First-principles data

formula & space group & system & theory & remark & result & experiment \\
\hline
LaInHgS3 & Cmcm & +1% uniaxial strain along [100], other dimensions held & PBEsol & - & electron effective mass m* 0.48 m_e & - \\
rhombohedral MnTiCl$_{6}$ & R$\bar{3}$, No. 148 & shear strain of +2.25% between the [11$\bar{2}$0] and [0001] directions & HLE17 & - & total magnetic moment per atom 0.62 Bohr magnetons per atom & - \\
monoclinic K$_{2}$InGaTe$_{4}$ & C2, No. 5 & - & PET-MAD-S 1.6 (machine-learned potential) & - & volume per atom 38.4 A^3/atom & - \\
hexagonal TiNi$_{7}$ & P$\bar{6}$m2, No. 187 & keeping the VNi$_{7}$ lattice & HSE06 & doubtful & DOS within ~0.2 eV of E$_{F}$ 0.319 states/eV per atom; spin polarization around the Fermi energy -28.68 % & - \\
double perovskite NaLa$_{2}$TaO$_{6}$ & - & - & r2SCAN & doubtful & hole effective mass (harmonic mean over directions) 3.184 m_e & - \\
triclinic calcium pyrosulfate (CaS$_{2}$O$_{7}$) & P$\bar{1}$, No. 2 & - & HSE06+BSE & - & lowest direct exciton binding energy 2.736 eV; optical gap (lowest bright exciton) 6.035 eV; refractive index n at 589 nm with electron-hole interaction 1.553 & - \\
triclinic C$_{14}$H$_{10}$In$_{2}$Cl$_{4}$O$_{4}$ & P$\bar{1}$, No. 2 & - & vdW-DF3-opt2 & - & volume per atom 12.7 A^3/atom & - \\
tetragonal Mg$_{2}$SnSiAs$_{4}$ & I$\bar{4}$, No. 82 & (100) biaxial strain, ε = +1% & GLLB-SC & - & hole effective mass (harmonic mean over directions) 0.297 m_e & - \\
trigonal TiSn$_{2}$Pt$_{2}$Se$_{10}$ & P3m1, No. 156 & ε_[1$\bar{1}$00] = -1.2%, uniaxial & vdW-DF2 & doubtful: the cells may differ in a second way, such as a distortion that only some of them made, so their differences needn't come from the stated change & strain energy per atom 0.377 meV atom⁻¹; uniaxial tensile stress (negative in compression) -1.004 GPa & - \\
Mg2HgZnSeTe3 & Pmm2 & - & PBEsol & without LO-TO splitting & highest Γ-point phonon frequency 281 1/cm & - \\
monoclinic CoNi$_{7}$Si$_{2}$Ge$_{2}$ & Pm, No. 6 & under an applied pressure of 5 GPa & r2SCAN & - & DOS within ~0.4 eV of E$_{F}$ 0.431 states/eV per atom & - \\
monoclinic Hf$_{2}$SnSe$_{6}$ & C2/m, No. 12 & - & r²SCAN+rVV10 & - & calculated band-gap energy 0.61 eV & - \\
rhombohedral HgCdSTe & R3m, No. 160 & (0001) biaxial strain, ε = +2% & M08-SO & - & calculated band-gap energy 1.64 eV & - \\
hexagonal close-packed aluminum & - & shear strain of +1.8% between the [0001] and [11$\bar{2}$0] directions & HSE06 & - & DOS within ~0.2 eV of E$_{F}$ 0.355 states/eV per atom; mean Fermi speed 16.71 10⁵ m/s & - \\
rhombohedral Fe$_{6}$IrAl & R$\bar{3}$m, No. 166 & - & PBEsol & - & volume per atom 11.8 A^3/atom & - \\
triclinic Mg$_{4}$ZnSSe$_{4}$ & P1, No. 1 & ε_[001] = -1%, uniaxial & PBEsol & - & hole effective mass (harmonic mean over directions) 0.535 m_e; strain energy per atom 0.394 meV atom⁻¹; uniaxial tensile stress (negative in compression) -0.486 GPa & - \\
trigonal Hf$_{2}$ZrSe$_{5}$Te & P3m1, No. 156 & - & r²SCAN+rVV10 & - & cell parameter a 3.795 Å; lattice constant c 18.93 Å; crystal density 6.827 g/cm3; average nearest-neighbour interatomic distance 2.698 Å & - \\
Cr2Se3 & P-31c & - & PBEsol & - & formation energy -0.47 eV per atom & Cr2Se3 (γ): formation enthalpy = -246.7 kJ/mol, or -0.51138 eV/atom (298 K) \\
orthorhombic Fe$_{5}$Sn & Cmmm, No. 65 & keeping the Fe$_{5}$Ge lattice & r2SCAN & - & DOS within ~0.2 eV of E$_{F}$ 0.547 states/eV per atom; spin polarization around the Fermi energy -41.58 %; maximum spin magnetic moment on a single atom 2.696 Bohr magnetons & - \\
monoclinic CsTiSe$_{2}$ & C2/c, No. 15 & - & PBEsol & - & volume per atom 34.0 A^3/atom & - \\
monoclinic GaSbSe & Cm, No. 8 & - & DD-RSH-CAM & - & calculated band-gap energy 1.89 eV & - \\
tetragonal AgCu$_{2}$PS$_{4}$ & I$\bar{4}$2m, No. 121 & - & PBEsol & - & formation energy -0.29 eV per atom & - \\
orthorhombic BAsH$_{5}$Br & Cmc2$_{1}$, No. 36 & - & PET-OMAD-S+D3(BJ) (machine-learned potential) & - & volume per atom 13.4 A^3/atom & - \\
monoclinic C$_{14}$H$_{24}$Si$_{2}$ & C2/m, No. 12 & - & rVV10 & - & calculated band-gap energy 4.43 eV & - \\